With transition-state theory on r2SCAN+rVV10 (no better than guessing on published processes), we obtain for the initial uptake of methoxo(methyl)bis(methylcyclopentadienyl)hafnium after the inhibitor aniline (100 Pa; a layer with a one-molecule gap in each cell wherever it stays) on pristine W(110) compared with an amorphous Si₃N₄ surface carrying 4.3 NH₂ and 4.3 NH groups per nm² (precursor at 10 Pa) (remark: this method missed its lab check on sticking probabilities; first steps on ideal surfaces, not a film's selectivity; one patch of a glass that a learned potential made; the slab has a lower form; this approach missed its lab check on selectivity; uptake on W(110) is rough) a log10 of the W(110)/Si₃N₄ uptake rate ratio at 150 °C of 8.5. Calculations on the Vac(N)–O(N) complex in sinoite (disilicon dinitride oxide) (charge -1, spin 1/2, about C1 symmetry, nucleus: N with 3 Si at 1.71 to 1.80 Å, 3.77 Å from the atom with the most spin) with HSE06 hybrid DFT yield an isotropic part of the nitrogen-14 hyperfine tensor of 32.0 MHz, a ¹⁴N dipolar HFCC A_dip (A∥ = A_iso + 2A_dip) of 1.94 MHz, a ¹⁴N nuclear quadrupole coupling constant of -2.30 MHz, an asymmetry parameter η of 0.08, a Voronoi spin population of the atom of 0.055 electrons and a spin-up minus spin-down s occupation in the atom's PAW sphere of 0.010 electrons. Calculations on gaseous IrH3 (name: iridium trihydride) with binary-encounter-Bethe (BEB) theory on Hartree-Fock orbitals with an ωB97M-V threshold (remark: not checked against measurements; its ionization threshold is unsure; Hartree-Fock's electronic state may differ from DFT's; may be too high, from the shift of the highest orbital) yield a total ionisation cross section σ_ion for 70 eV electrons of 9.12 Å², a total ionisation cross section σ_ion for 100 eV electrons of 8.69 Å², a total ionisation cross section σ_ion for 200 eV electrons of 6.79 Å², a total ionisation cross section σ_ion for 500 eV electrons of 3.97 Å² and a total ionisation cross section σ_ion for 1000 eV electrons of 2.40 Å². With LAK on r2SCAN geometries, we obtain for an H atom (of a hydroxyl; nearest O at 1.001 and 1.58 Å; its O has Ga at 1.97 Å (which has 5 O), Ga at 2.14 Å (5 O), Ga at 2.16 Å (4 O)) at interstitial H (charge -1; as a hydroxyl; nearest metals Ga at 2.6 Å, Ga at 2.6 Å, Ga at 2.8 Å, Ga at 2.8 Å and Ga at 2.9 Å) in Ga₂O₃ in the amorphous state (remark: such values missed their lab check, which had only other elements; a learned potential made the glass; metals trap two of the electrons, and in HSE06 such forms are almost never as stable as charge +1) a quadrupolar coupling C_Q(²H) of 0.183 MHz and an electric field gradient asymmetry parameter of 0.07. With transition-state theory on r2SCAN+rVV10, we obtain for the reaction C (adatom) + Si (top layer) → C (top layer) + Si (adatom) (an adatom's exchange into the top layer) on clean Si₀.₅Ge₀.₅(001)-(2×1), coherently strained to the Si lattice constant (−2.0%) (2.36 nm² cell) (remark: not checked against measurements; one random arrangement of the alloy) a log k (base 10, s⁻¹), 400 °C of 5.1, a log k (base 10, s⁻¹), 600 °C of 7.0, a log k (base 10, s⁻¹), 800 °C of 8.1 and a log k (base 10, s⁻¹), 1000 °C of 8.9. Calculations on the wet-etch reaction in which liquid water breaks the Si-Si bond of silicon modeled as a SiH₂(SiH₃)-SiH₃ cluster (3 further explicit waters, in pure water, direct path with no adduct) with ωB97M-V/C-PCM//B3LYP-D4 (remark: this method missed its lab check) yield a ΔGRC relative to isolated reactants (T = 25 °C) of 26.1 kJ/mol, a ΔG‡ relative to separated reactants (Si-O forming, Si-Si breaking, 4 H transfers, 25 °C) of 142.5 kJ/mol and a ΔG(separated reactants → product complex) at 25 °C of -43.4 kJ/mol. Calculations on an O atom (bonded to 1 In, 1 Ga and 1 Zn; 3.19 Å from the defect) at interstitial H (charge -1; as H on metal; nearest metals Zn at 1.7 Å, Zn at 1.7 Å, Zn at 2.6 Å, Zn at 2.8 Å and Zn at 3.3 Å) in InGaZnO₄ in the amorphous state with r2SCAN meta-GGA (remark: such values missed their lab check; a learned potential made the glass; usually not the lowest form at this charge; includes a lasting rearrangement of the glass) yield a ¹⁷O quadrupole coupling constant (C_Q) of 4.50 MHz and an electric field gradient asymmetry parameter of 0.29. Calculations on Fe(Cd) in CdTe (cadmium telluride) with DD-RSH-CAM yield a nearest-neighbour distance dNN of Fe (neighbour: Te), charge 0 of 2.75 Å and an off-centre displacement of the Fe atom at charge 0 of 0.05 Å. Calculations on the reaction CH₂* → CH* + H* on Ir(111) precovered with 7.8 CH per nm² (1.03 nm² cell) with optB88-vdW//rev-vdW-DF2 (remark: the same calculation in rev-vdW-DF2 missed its lab check on clean surfaces' barriers) yield an activation energy (Ea) relative to the adsorbed reactant state of 0.40 eV and an Ea,rev (from separately adsorbed products) of 0.54 eV. Calculations on zinc blende Ga0.75Sc0.25N with La on 2.08% of the cation sites (stress-free, one quasi-random Ga35Sc12LaN48 cell) with DFT (PBEsol) (remark: not checked against measurements) yield an a lattice parameter of 4.607 Å. With B2GP-PLYP-D3(BJ)//ωB97X-D3(BJ), we obtain for the gas-phase dissociative ionization e⁻ + ZnMe(NMe2) → ZnMe + NMe2⁺ + 2 e⁻ (remark: not checked against measurements; a ground state's spin is unsure; the ion is taken intact, though it has a lower isomer) a 0 K thermochemical limit for the reaction of 11.79 eV. With r2SCAN meta-GGA, we obtain for Si_Zn + H near the interface of amorphous HfO₂ on amorphous InGaZn₄O₇ (2.3 Å into the amorphous InGaZn4O7 from interface 1) (remark: one site in one model; this method missed its lab check) a relaxed O-H bond length, charge +3 of 0.981 Å, an O-H stretch harmonic vibrational frequency in the +3 charge state of 3418 cm^-1, an anharmonic O-H stretch wavenumber, charge state +3 of 3161 cm^-1, a harmonic O–deuterium stretch wavenumber, q = +3 of 2489 cm^-1 and an anharmonic O-D stretch wavenumber at charge state +3 of 2352 cm^-1. With r2SCAN meta-GGA, we obtain for N(O) in monoclinic hafnium oxide (on the O site with 3 Hf neighbours at a mean 2.08 Å, net spin 0 μB at charge +3 and 1 μB at charge +2, in a metastable form at charge +2) (remark: one charge is never the lowest (negative U); a lower electronic state was found; the host also self-traps holes; such energies were too low in their lab check) a vertical optical transition energy for hole ionization at q = +3 of 4.30 eV. Calculations on the conversion of IrH(PF₃)₄* + H* into Ir(PF₃)₄* + H₂* on the Si-terminated IrSi(011) slab (bulk cell with b < a < c) with harmonic transition-state theory on RPBE//rev-vdW-DF2 yield a log10 of the forward rate constant in s⁻¹ at 200 °C, per site at unit coverages of 3.4, a log10 of the forward rate constant in s⁻¹ at 300 °C, per site at unit coverages of 5.1, a log10 of the forward rate constant in s⁻¹ at 400 °C, per site at unit coverages of 6.3 and a 300 °C reverse rate constant per site at unit coverages, log10(k/s⁻¹) of 8.2. With PBE0-D3(BJ)/SMD//B3LYP-D4, we obtain for the aqueous cleavage of the Si-O bond of Si(OH)2-O in the ring Si(OH)2O(SiH2O)4 (a cluster model of SiO2) by HF with H3O⁺ (3 further explicit waters, etchant at 1 mol/L, its parts already together, associative path) (remark: this method missed its lab check) a ΔGRC relative to isolated reactants (T = 25 °C) of 16.8 kJ/mol, a Gibbs free energy of the first transition state (Si-F bond formation and H transfer) relative to the separated reactants at 25 °C of 66.2 kJ/mol, a Gibbs energy change from the separated reactants to the first intermediate (adduct) at 25 °C of 44.7 kJ/mol, a relative free energy of the second transition structure (H transfer) at 25 °C, with the sum of the isolated reactants set to zero of 49.5 kJ/mol, a Gibbs free energy of the second intermediate (adduct) relative to the separated reactants at 25 °C of 27.9 kJ/mol and a relative free energy of TS3 (2 H transfers, 25 °C, isolated reactants = 0) of 39.3 kJ/mol. Calculations on gaseous VO(OMe)2 (name: dimethoxooxovanadium) with CCSD(T)//ωB97X-D3(BJ) (remark: not checked against measurements; spin-contaminated) yield a vertical electron affinity (VEA) of 0.60 eV.